Calculated properties

| crystal | space group | system | functional | remark | result |
|---|---|---|---|---|---|
| N2O adsorbed on the (111) face of iridium after preadsorption of 1.9 C5H4CH3 groups per nm² | - | 1.61 nm² cell | rev-vdW-DF2 | this method missed its lab check on clean surfaces | surface binding energy of the adsorbate, Eb (negative if bound) -0.85 eV |
| Ni2Si (dinickel silicide) | Pnma | Br interstitial, most stable site, Br taken from HBr with release of H2 | PBEsol on rescaled r²SCAN geometries | not checked against measurements; the whole cell distorts with the interstitial, so it may depend much on the cell's size; the small cell strains the interstitial, raising its energy | solution energy E_sol excluding zero-point energy 7.63 eV; dissolution energy with r2SCAN zero-point correction 7.63 eV |
| sapphire (aluminum oxide) | - | Cd atom occupying an Al lattice site, charge +1, spin 1, about C3 symmetry, nucleus: O with 4 Al at 1.85 to 2.00 Å, 3.81 Å from the atom with the most spin, mean of 3 alike | PBEsol on HSE06 geometries | - | ¹⁷O isotropic hyperfine coupling constant -2.77 MHz; electron–nuclear dipolar coupling constant T for ¹⁷O (A∥ = A_iso + 2T) -3.41 MHz; nuclear quadrupole coupling constant of ¹⁷O 2.07 MHz; net unpaired spin inside the atomic Voronoi polyhedron 0.041 electrons |
| amorphous In-Ga-Zn oxide (In:Ga:Zn = 2:1:3) | - | O atom (bonded to 1 Ga and 2 Zn; 3.67 Å from the defect) at an O vacancy (charge +2; the missing O was bonded to 2 In and 2 Zn; nearest metals Zn at 2.1 Å, In at 2.3 Å, In at 2.3 Å, Zn at 2.4 Å and Zn at 3.5 Å) | LAK on r²SCAN geometries | such values missed their lab check; a learned potential made the glass | C_Q(¹⁷O) 2.96 MHz |
| F⁻-induced Al–N bond scission in the AlN model cluster AlCl2(H2O)-NHAl(OH)2(H2O) in water | - | 3 further explicit waters, etchant at 1 mol/L, a path on which the metal first binds the new group | r²SCAN-D4/SMD//B3LYP-D4 | this method missed its lab check; includes the metal's uptake of water; the metal may hold too few waters; forms with a further bridge, which can be much lower, were left out | Gibbs free energy of the reactant complex relative to the separated reactants at 25 °C -27.3 kJ/mol; Gibbs activation energy ΔG‡ of TS1 measured from the separate reactants (2 H transfers with formation of the Al-F bond, 25 °C) 2.7 kJ/mol; relative free energy of the pre-cleavage intermediate carrying a new non-aqua ligand on the metal (25 °C, sum of isolated reactants set to zero) -48.7 kJ/mol; relative free energy of TS2 at 25 °C (Al-N cleavage, separated reactants taken as zero) 2.7 kJ/mol; relative Gibbs energy of the post-reaction complex (25 °C, separated reactants as zero) -77.4 kJ/mol |
| β-Si3N4(0001) with 6.0 NH2 and 6.0 NH per nm² | - | band of the Hf-N stretch of NH2 bonded to Hf (one mode per cell) at the reacting site before the step N-HfCl2(NH2)* + NH3 → N-HfCl(NH2)2* + HCl (earlier: HfCl4 binds at N-H and loses Cl as HCl, then NH3 replaces the grafted group's Cl with NH2, releasing HCl), 1.5 nm² cell | rev-vdW-DF2 | such values missed their lab check in r2SCAN+rVV10; less sure, as it couples to atoms that were held | harmonic vibrational wavenumber ν̃ 491 cm-1 |
| amorphous In-Ga oxide (In:Ga = 1:5) | - | O atom (neighbours Ga at 1.87 Å (which has 4 O), Ga at 1.98 Å (4 O), Ga at 1.99 Å (4 O), In at 2.28 Å (6 O); H at 2.28 Å; 2.28 Å from the defect) at an O vacancy holding two H (charge 0; as two H on metals; the missing O was bonded to 3 Ga; nearest metals Ga at 2.0 Å, Ga at 2.1 Å, Ga at 2.5 Å, Ga at 3.4 Å and In at 3.5 Å) | HSE06 ΔSCF on r²SCAN geometries | not checked against measurements; a learned potential made the glass | EB(O 1s) − ⟨EB(O 1s, defect-free film)⟩ 0.36 eV |
| Si(100)-(2×1), with one OH and one H on each dimer, and every OH on the same side of the row | - | S atom (in F2S, which has no bond to the surface; bonded to 2 F; accepting an H bond from O) of reacted SF4 (split into F2S (with no bond to the surface) and 2 × F (on Si)), coverage 0.85 per nm² | HSE06 ΔSCF on r²SCAN+rVV10 geometries | its lab check passed, but had no case like this; the surface is metastable, as it has a lower form; other products may be lower; less sure, as electrons probably drifted into a level that the hole pulls down; a charge-transfer final state, so the main line may lie higher | S 2p3/2 core-level binding energy (CLBE, from the surface's pre-adsorption vacuum level, aligned to one measured peak) 170.92 eV |
| reaction Ru(tmm)(CO)3* → Ru(tmm)(CO)2* + CO* on Ru(10-15) precovered with 8.9 CO per nm² | - | 1.69 nm² cell, tmm: trimethylenemethane | optB88-vdW//rev-vdW-DF2 | the same calculation in rev-vdW-DF2 missed its lab check on clean surfaces' barriers; an adsorbed state may be short-lived | reaction barrier measured from the adsorbed reactant 0.13 eV |
| amorphous Ga-Zn oxide (Ga:Zn = 2:1) | - | Zn atom (bonded to 5 O; 2.90 Å from the defect) at an O vacancy holding two H (charge 0; as two H on metals; the missing O was bonded to 2 Ga and 1 Zn; nearest metals Ga at 1.7 Å, Ga at 1.9 Å, Zn at 2.0 Å, Zn at 3.0 Å and Ga at 3.1 Å) | r2SCAN | not checked against measurements; a learned potential made the glass; with the core hole its sign may differ | Zn 1s XPS binding energy shift (initial-state approximation) referenced to the mean of all Zn sites in the defect-free film -0.12 eV; Zn 1s binding energy shift without final-state effects, relative to the same atom in the absence of the defect 0.00 eV |
| formation of OH* and Cl* from HCl* and O* on the Si-terminated PtSi (011) facet in the b < a < c cell setting | - | - | harmonic transition-state theory on RPBE//rev-vdW-DF2 | the surface itself rearranges | log₁₀(k1/s⁻¹), forward step, per site with θ = 1 for each adsorbed reactant, T = 200 °C 8.4; log₁₀(k1/s⁻¹), forward step, per site with θ = 1 for each adsorbed reactant, T = 300 °C 9.0; log₁₀(k1/s⁻¹), forward step, per site with θ = 1 for each adsorbed reactant, T = 400 °C 9.4; log10 of the reverse rate coefficient in s⁻¹ per surface site at 300 °C, for unit coverages of the reacting species -10.8 |
| gaseous PbBr3 | - | name: lead tribromide | binary-encounter-Bethe (BEB) theory on G0W0 levels//ωB97X-D3(BJ) | this method missed its lab check; too low, as an outer core shell is left out | maximum total electron-impact ionization cross section 17.3 Å² |
| gas-phase ligand-exchange reaction PtCl2(CO)2 + In(CH3)3 → Pt(CH3)Cl(CO)2 + In(CH3)2Cl | - | - | PBE0-D3(BJ)//ωB97X-D3(BJ) | not checked against measurements | ΔrH(298 K) -98.0 kJ/mol |
| the aqueous cleavage of the Si-O bond of Si(OH)3-OGe(OH)3 (a cluster model of SiGe's oxide) by two HF | - | 3 further explicit waters, etchant at 1 mol/L, its parts already together, associative path | r²SCAN-D4/SMD//B3LYP-D4 | this method missed its lab check | Gibbs free energy of the reactant complex relative to the separated reactants at 25 °C 11.6 kJ/mol; first transition-state free energy referenced to the reactants at infinite separation (silicon–fluorine bond formation, 25 °C) 43.7 kJ/mol; Gibbs free energy of the intermediate (adduct) relative to the separated reactants at 25 °C 20.9 kJ/mol; relative Gibbs energy of TS2 (Si-O cleavage and H transfer, 25 °C, separated reactants = 0) 31.4 kJ/mol; relative Gibbs energy of the post-reaction complex (25 °C, separated reactants as zero) -10.2 kJ/mol |
| α-PdCl2(110) | - | ligand transfer Cl* + Zn(C2H5)2 → C2H5* + ZnCl(C2H5), which hands C2H5 to a top Pd atom (originally bonded to 4 Cl), 1.55 nm² cell | r²SCAN+rVV10 | not checked against measurements | adsorption energy before reaction (negative if bound) -0.74 eV; ΔE_rxn (separated reactants → separated products) -0.29 eV; final-state energy before desorption, relative to the separated reactants -1.17 eV; reaction energy of the product desorption step 0.87 eV |
| alpha-quartz silica | - | B–Zr complex (B_Si–Zr_Si), charge 0, spin 1/2, about C1 symmetry, nucleus: Si with 4 O at 1.60 to 1.61 Å, 4.3 Å from the atom with the most spin | PBEsol on HSE06 geometries | the isotropic part lacks core polarization | ²⁹Si Fermi contact term -1.50 MHz; A_dip(²⁹Si) (A∥ = A_iso + 2A_dip) -0.25 MHz |
| bare Al(111) | - | ordered monolayer of the alkyne C6H10 (R-C≡CH → RCC* + ½ H2, R = butyl), 4.15 molecules per nm², 2 per cell | r²SCAN+rVV10 on rev-vdW-DF2 geometries | this kind of calculation missed its lab check; such changes were mostly too negative; a thicker slab binds a little more weakly | work function difference (coated minus uncoated) -1.26 eV |
| near-interface N dangling bond with two Si back bonds for Si3N4 on polar-oriented GaN | - | 2.7 Å into the amorphous Si3N4 from interface 1, the Ga face, (0001), of GaN against Si3N4, total charge 0, reaction: N-H + H′2 → N-H′ + HH′ | HSE06 | one path at one site in one model; only one step of a longer route, starting from an intermediate; not checked against measurements | EIS − [E(neutral passivated site) + E(H2, gas)] 0.89 eV |
| decomposition of surface-bound MoI4 to surface-bound MoI3 and I on Mo(110) with 7.1 coadsorbed CH3 per nm² | - | 1.12 nm² cell | r²SCAN+rVV10//rev-vdW-DF2 | the same calculation in rev-vdW-DF2 missed its lab check on clean surfaces' barriers; the layer rearranges into a higher form than its reference, and a lower one may exist | ETS − E(gas-phase reactant) -0.82 eV |
| regular O atom (as a self-trapping site) near the interface of amorphous HfO2 on amorphous InGaZn4O7 | - | 3.7 Å into the amorphous HfO2 from interface 1, at a site bonded to 2 Hf | HSE06 | one site in one model; a metastable level; this method missed its lab check; includes rebonding | vertical charge transition level above the VBM of amorphous InGaZn4O7 (charge +1 → 0) 2.80 eV; Franck-Condon shift in the final state of the +1 → 0 charge transition 1.70 eV; ΔQ between the relaxed geometries of charge states +1 and 0 7.4 amu^½ Å |
| ZrO2 (polar orthorhombic, No. 29) doped with La and W on 6.25% and 3.12% of the cation sites respectively | - | stress-free, one quasi-random Zr29La2WO64 cell, uniform polarization reversal with oxygen crossing the cation planes, through Pbcm | PBEsol | not checked against measurements | ferroelectric switching barrier 126.1 meV per formula unit; ΔE(reversed − initial), same dopant site occupancy 2.2 meV per formula unit; ½ΔP on switching, c-axis component 67.2 μC/cm2 |
| Si-O bond cleavage of the Si(C2H5)(CH3)2-OSiH3 cluster for a silylated oxide or low-k film, via acid hydrolysis by H3O⁺ in water | - | 3 further explicit waters, etchant at 1 mol/L, direct path with no adduct | r²SCAN-D4/SMD//B3LYP-D4 | this method missed its lab check; the change with temperature is unreliable; probably too high, as the hydronium must stay beside the bond | log10 of the Eyring rate constant per bond (s⁻¹) at 80 °C and 1 M etchant -4.3; log10 of the Eyring rate constant per bond (s⁻¹) at 160 °C and 1 M etchant -2.7 |
| complex of one nitrogen vacancy and 2 hydrogen atoms near the interface of Si3N4 on the polar surfaces of Al0.25Ga0.75N | - | 1.2 Å into the amorphous Si3N4 from interface 1, the metal face, (0001), of Al0.25Ga0.75N against Si3N4 | HSE06 | one site in one model; a metastable level; the glass itself may hold the carrier; this method missed its lab check | trap energy ET − EV for the +2/+1 transition, with respect to the Al0.25Ga0.75N valence band 0.94 eV |
| c-indium(III) oxide | - | indium–oxygen divacancy (Va_In–Va_O), on the In site with 6 O neighbours at a mean 2.19 Å, net spin 1 μB at charge +2 and 0 μB at charge +1 | HSE06 | one charge is never the lowest (negative U); a lower electronic state was found; the host also self-traps holes; from an extrapolated curve; such barriers missed their lab check, and real ones can be far lower | classical thermal barrier for hole capture from the 1D configuration-coordinate model, starting charge state +1 0.01 eV |
| conversion of Ta(N(CH3)2)4(NH3)* to Ta(N(CH3)2)3(NH3)* + N(CH3)2* on the N-terminated (10-11) facet of ε-TaN | - | - | rev-vdW-DF2 | - | r(Ta···N) of the scissile bond in the transition structure 2.75 Å; absolute value of the transition-state imaginary frequency, frozen slab 55 cm-1; net atomic Bader charges summed over the adsorbate in the transition state 0.26 e; zero-point energy correction to the forward activation energy -0.06 eV |
| single magnesium atom in place of Si in the top plane of the Mo/Si-terminated tetragonal MoSi2 (110) surface | - | - | rev-vdW-DF2 | - | Δz of Mg from the topmost clean-surface atoms (positive outward) 0.61 Å; shift of Mg from its lattice site 0.61 Å; distance from the magnesium atom to its nearest silicon neighbor 2.63 Å; distance from the magnesium atom to its nearest molybdenum neighbor 2.82 Å; atoms-in-molecules (AIM) charge of magnesium 1.43 e; maximum host-atom displacement Δr_max 0.13 Å |
| SiH2I2* dissociation to SiHI2* + H* on the (111) face of Si-terminated CoSi2 carrying 1.8 PF3 per nm² | - | 1.12 nm² cell | harmonic transition-state theory on RPBE//rev-vdW-DF2 | the reactant is unbound in this method, so this means little | 200 °C forward rate constant, log10(k/s⁻¹) 6.7; 300 °C forward rate constant, log10(k/s⁻¹) 7.8; 400 °C forward rate constant, log10(k/s⁻¹) 8.5 |
| Si solute at the coincidence interface between Ru(0001) and Ti(0001) | - | one solute atom per 1.01 nm², matched at 16:13 surface cells, rotated by 13.9°, Ti strained by 2.2% and 2.2% | PBEsol | not checked against measurements; an idealized interface, with no sites tried inside the Ti; a lower structure may exist | E_seg,min (from a bulk Ru substitutional site, negative if bound) -0.64 eV |
| InGaZnO4 (IGZO) | P2/m | N–Si complex (N_O–Si_Ga), with its cations ordered, on the O site with 2 Ga + 2 Zn neighbours at a mean 2.03 Å, net spin 1 μB at charge +1 and 0 μB at charge 0 | r2SCAN | such energies were too low in their lab check | vertical absorption energy for exciting a valence band electron to the defect at charge +1 1.76 eV |
| luzonite Ga3AlAs4 | P-43m | Ru on Al's site, an ordered alloy, in the growth that favours it most, with chemical potentials relative to the elements of -0.6 eV for Ru and -0.88 eV for Al | r²SCAN with HSE06 band edges | not checked against measurements | formation energy (charge +2, Fermi level at VBM) 2.08 eV; formation energy (charge +1, Fermi level at VBM) 1.50 eV; formation energy (charge 0, Fermi level at VBM) 2.33 eV; formation energy (charge -1, Fermi level at VBM) 3.58 eV; formation energy (charge -2, Fermi level at VBM) 5.17 eV; formation energy with the Fermi level at midgap 2.33 eV |
| 3C-gallium phosphide | - | Pd atom occupying a Ga lattice site | r2SCAN | the spin is unsure | number of unpaired electrons in the 0 charge state 1; number of unpaired electrons in the -2 charge state 1; number of unpaired electrons in the -3 charge state 0.0; μ_Pd in the PAW sphere at defect charge state q = 0 0.32 μB; μ_Pd in the PAW sphere at defect charge state q = -2 0.33 μB |
| the aqueous cleavage of the Ge-N bond of GeF3-NHGe(OH)3 (a cluster model of the oxidised surface of a nitride of Ge) by HCl | - | 3 further explicit waters, etchant at 1 mol/L, its parts already together, associative path | r²SCAN-D4/SMD//B3LYP-D4 | this method missed its lab check; rough, as its top isn't a saddle | effective activation Gibbs energy at 25 °C (maximum rise above the lowest preceding minimum, reactants included) 47.1 kJ/mol; log10(k_Eyring/s⁻¹) per bond at 25 °C with 1 mol/L pre-associated etchant 4.5 |